Simulation summary

Within DFT (r2SCAN), a Ga atom (with a share of the trapped electrons; neighbours O at 1.86, 1.86 and 1.91 Å; nearest metal Ga at 2.40 Å; 1.43 Å from the defect) at an O vacancy (charge 0; the missing O was bonded to 3 Ga; nearest metals Ga at 1.4 Å, Ga at 1.6 Å, Ga at 2.6 Å, Ga at 3.3 Å and Ga at 3.3 Å) in gallium zinc oxide (amorphous, 5 Ga per 1 Zn) (remark: a learned potential made the glass; includes a lasting rearrangement of the glass) is found to have a Δns in the atomic sphere relative to the same atom without the defect of 0.09. A Zn atom (with a share of the trapped electrons; neighbours O at 2.00, 2.02 and 2.09 Å; nearest metal In at 2.70 Å; 4.98 Å from the defect) at interstitial H (charge -1; as a hydroxyl; nearest metals Zn at 2.5 Å, Zn at 2.5 Å, In at 2.7 Å, Ga at 2.7 Å and Zn at 3.2 Å) in a-In–Ga–Zn–O with cation ratio In:Ga:Zn = 2:1:3 was studied in DFT (r2SCAN) (remark: a learned potential made the glass; it may ionize in a larger cell; metals trap two of the electrons, and in HSE06 such forms are almost never as stable as charge +1), where its Δns in the atomic sphere relative to the same atom without the defect equals 0.06. A Ga atom (with a share of the trapped electrons; neighbours O at 1.84, 1.94, 2.06 and 2.21 Å; nearest metal In at 2.69 Å; 1.7 Å from the defect) at an O vacancy holding one H (charge -1; as H on metal; the missing O was bonded to 3 In and 1 Ga; nearest metals Ga at 1.7 Å, In at 2.0 Å, In at 2.4 Å, In at 2.7 Å and In at 2.9 Å) in amorphous In-Ga oxide (In:Ga = 1:1) was studied in DFT (r2SCAN) (remark: a learned potential made the glass; the structure isn't a minimum in HSE06; it may ionize in a larger cell; metals trap two of the electrons, and in HSE06 such forms are almost never as stable as charge +1), where its Δns in the atomic sphere relative to the same atom without the defect equals 0.14. An In atom (with a share of the trapped electrons; neighbours O at 2.06, 2.13, 2.25 and 2.27 Å; nearest metal Zn at 3.18 Å; 1.96 Å from the defect) at an O vacancy with one H 3.2 Å away (charge -1; as H on metal; the missing O was bonded to 1 In, 1 Ga and 1 Zn; the metals nearest to the vacant site are In at 1.7 Å, In at 2.0 Å, In at 2.3 Å, Zn at 2.3 Å and Zn at 3.7 Å) in amorphous In-Ga-Zn oxide (In:Ga:Zn = 5:1:6) was studied in DFT (r2SCAN) (remark: a learned potential made the glass; the structure isn't a minimum in HSE06; metals trap two of the electrons, and in HSE06 such forms are almost never as stable as charge +1), where its Δns in the atomic sphere relative to the same atom without the defect equals 0.06. Within DFT (r2SCAN), an In atom (with a share of the trapped electrons; neighbours O at 2.09, 2.11 and 2.25 Å; nearest metal In at 2.89 Å; 1.64 Å from the defect) at an O vacancy (charge 0; the missing O was bonded to 3 In; nearest metals In at 1.6 Å, In at 1.9 Å, In at 2.3 Å, In at 3.3 Å and In at 3.5 Å) in indium gallium oxide (amorphous, 2 In per 1 Ga) (remark: a learned potential made the glass) is found to have a Δns in the atomic sphere relative to the same atom without the defect of 0.14. An In atom (with a share of the trapped electrons; neighbours O at 2.19, 2.25, 2.27 and 2.27 Å; nearest metal In at 2.98 Å; 2.76 Å from the defect) at interstitial H (charge -1; as a hydroxyl; nearest metals Ga at 2.5 Å, Ga at 2.6 Å, Ga at 2.6 Å, In at 2.8 Å and In at 2.8 Å) in a-In–Ga–Zn–O with cation ratio In:Ga:Zn = 3:2:1 was studied in DFT (r2SCAN) (remark: a learned potential made the glass; it may ionize in a larger cell; metals trap two of the electrons, and in HSE06 such forms are almost never as stable as charge +1; includes a lasting rearrangement of the glass), where its Δns in the atomic sphere relative to the same atom without the defect equals 0.16. A Ga atom (with a share of the trapped electrons; neighbours O at 1.84, 1.85 and 1.90 Å; nearest metal Ga at 2.66 Å; 1.54 Å from the defect) at an O vacancy (charge 0; the missing O was bonded to 2 Ga and 1 Zn; nearest metals Ga at 1.5 Å, Ga at 1.6 Å, Zn at 1.9 Å, Ga at 3.5 Å and Zn at 3.5 Å) in a-In–Ga–Zn–O with cation ratio In:Ga:Zn = 1:3:2 was studied in DFT (r2SCAN) (remark: a learned potential made the glass), where its Δns in the atomic sphere relative to the same atom without the defect equals 0.05. Within DFT (r2SCAN), an In atom (with a share of the trapped electrons; neighbours O at 2.06, 2.21, 2.22 and 2.24 Å; nearest metal In at 3.01 Å; 1.94 Å from the defect) at an O vacancy (charge 0; the missing O was bonded to 3 In; nearest metals In at 1.8 Å, In at 1.9 Å, In at 2.4 Å, Zn at 3.0 Å and In at 3.8 Å) in indium zinc oxide (amorphous, 5 In per 1 Zn) (remark: a learned potential made the glass) is found to have a Δns in the atomic sphere relative to the same atom without the defect of 0.07. An In atom (with a share of the trapped electrons; neighbours O at 2.14, 2.20 and 2.22 Å; nearest metal Ga at 2.70 Å; 2.21 Å from the defect) at an O vacancy holding one H (charge -1; as H on metal; the missing O was bonded to 1 In and 2 Ga; nearest metals Ga at 1.6 Å, Ga at 2.0 Å, In at 2.2 Å, Ga at 3.3 Å and Ga at 3.3 Å) in indium gallium oxide (amorphous, 1 In per 5 Ga) was studied in DFT (r2SCAN) (remark: a learned potential made the glass; metals trap two of the electrons, and in HSE06 such forms are almost never as stable as charge +1), where its Δns in the atomic sphere relative to the same atom without the defect equals 0.21. Within DFT (r2SCAN), a Zn atom (with a share of the trapped electrons; neighbours O at 2.00, 2.07, 2.14 and 2.25 Å; nearest metal In at 2.65 Å; 2.74 Å from the defect) at interstitial H (charge -1; as a hydroxyl; nearest metals Ga at 2.4 Å, Ga at 2.6 Å, Ga at 2.6 Å, Zn at 2.7 Å and Zn at 2.8 Å) in amorphous In-Ga-Zn oxide (In:Ga:Zn = 1:1:4) (remark: a learned potential made the glass; it may ionize in a larger cell; metals trap two of the electrons, and in HSE06 such forms are almost never as stable as charge +1; includes a lasting rearrangement of the glass) is found to have a Δns in the atomic sphere relative to the same atom without the defect of 0.07. A Ga atom (with a share of the trapped electrons; neighbours O at 1.89, 2.01 and 2.04 Å; nearest metal Zn at 2.61 Å; 1.65 Å from the defect) at an O vacancy holding one H (charge -1; as H on metal; the missing O was bonded to 1 Ga and 3 Zn; nearest metals Ga at 1.7 Å, Zn at 1.9 Å, Zn at 2.1 Å, Zn at 2.3 Å and Ga at 3.5 Å) in gallium zinc oxide (amorphous, 1 Ga per 2 Zn) was studied in DFT (r2SCAN) (remark: a learned potential made the glass; metals trap two of the electrons, and in HSE06 such forms are almost never as stable as charge +1), where its Δns in the atomic sphere relative to the same atom without the defect equals 0.14. A Ga atom (with a share of the trapped electrons; neighbours O at 1.85, 1.89 and 1.91 Å; nearest metal Ga at 2.44 Å; 1.5 Å from the defect) at an O vacancy (charge 0; the missing O was bonded to 2 Ga and 1 Zn; nearest metals Ga at 1.2 Å, Ga at 1.5 Å, Zn at 2.7 Å, Ga at 3.5 Å and Zn at 3.6 Å) in gallium zinc oxide (amorphous, 2 Ga per 1 Zn) was studied in DFT (r2SCAN) (remark: a learned potential made the glass; includes a lasting rearrangement of the glass), where its Δns in the atomic sphere relative to the same atom without the defect equals 0.10. A Ga atom (with a share of the trapped electrons; neighbours O at 1.86, 1.93 and 2.08 Å; nearest metal Ga at 2.42 Å; 3.12 Å from the defect) at an O vacancy holding one H (charge -1; as H on metal; the missing O was bonded to 2 Ga; nearest metals Ga at 1.9 Å, Ga at 2.3 Å, Zn at 2.6 Å, Ga at 2.9 Å and Zn at 3.0 Å) in a-In–Ga–Zn–O with cation ratio In:Ga:Zn = 1:4:1 was studied in DFT (r2SCAN) (remark: a learned potential made the glass; metals trap two of the electrons, and in HSE06 such forms are almost never as stable as charge +1), where its Δns in the atomic sphere relative to the same atom without the defect equals 0.12. Within DFT (r2SCAN), a Ga atom (with a share of the trapped electrons; neighbours O at 1.87, 1.88 and 2.10 Å; nearest metal Zn at 2.62 Å; 1.49 Å from the defect) at an O vacancy (charge 0; the missing O was bonded to 1 Ga and 2 Zn; nearest metals Ga at 1.5 Å, Zn at 1.6 Å, Zn at 1.8 Å, Zn at 2.9 Å and Zn at 3.8 Å) in gallium zinc oxide (amorphous, 1 Ga per 1 Zn) (remark: a learned potential made the glass) is found to have a Δns in the atomic sphere relative to the same atom without the defect of 0.10. An In atom (with a share of the trapped electrons; neighbours O at 2.14, 2.22, 2.24, 2.24 and 2.26 Å; nearest metal Ga at 3.15 Å; 1.98 Å from the defect) at an O vacancy (charge 0; the missing O was bonded to 3 In and 1 Ga; nearest metals Ga at 1.6 Å, In at 2.0 Å, In at 2.3 Å, In at 2.7 Å and Ga at 3.4 Å) in indium gallium oxide (amorphous, 3 In per 1 Ga) was studied in DFT (r2SCAN) (remark: a learned potential made the glass; it may ionize in a larger cell), where its Δns in the atomic sphere relative to the same atom without the defect equals 0.05. An In atom (with a share of the trapped electrons; neighbours O at 2.13, 2.15 and 2.23 Å; nearest metal In at 2.89 Å; 2.62 Å from the defect) at interstitial H (charge -1; as a hydroxyl; nearest metals In at 2.6 Å, In at 2.7 Å, In at 2.7 Å, In at 2.7 Å and In at 2.7 Å) in a-In–Ga–Zn–O with cation ratio In:Ga:Zn = 4:1:1 was studied in DFT (r2SCAN) (remark: a learned potential made the glass; the structure isn't a minimum in HSE06; it may ionize in a larger cell; metals trap two of the electrons, and in HSE06 such forms are almost never as stable as charge +1), where its Δns in the atomic sphere relative to the same atom without the defect equals 0.18. Within DFT (r2SCAN), an In atom (with a share of the trapped electrons; neighbours O at 2.09, 2.10, 2.10 and 2.32 Å; nearest metal In at 3.02 Å; 2.13 Å from the defect) at an O vacancy holding one H (charge -1; as H on metal; the missing O was bonded to 2 In and 1 Ga; nearest metals In at 1.6 Å, In at 2.1 Å, Ga at 2.4 Å, Zn at 3.6 Å and In at 3.9 Å) in amorphous In-Ga-Zn oxide (In:Ga:Zn = 10:1:1) (remark: a learned potential made the glass; it may ionize in a larger cell; metals trap two of the electrons, and in HSE06 such forms are almost never as stable as charge +1) is found to have a Δns in the atomic sphere relative to the same atom without the defect of 0.07. An In atom (with a share of the trapped electrons; neighbours O at 2.08, 2.17 and 2.26 Å; nearest metal Ga at 2.64 Å; 1.57 Å from the defect) at an O vacancy with one H 2.2 Å away (charge -1; as H on metal; the missing O was bonded to 1 In, 1 Ga and 1 Zn; the metals nearest to the vacant site are In at 1.6 Å, Ga at 1.7 Å, Zn at 2.5 Å, Zn at 2.7 Å and Ga at 3.7 Å) in amorphous InGaZnO4 was studied in DFT (r2SCAN) (remark: a learned potential made the glass; metals trap two of the electrons, and in HSE06 such forms are almost never as stable as charge +1), where its Δns in the atomic sphere relative to the same atom without the defect equals 0.14.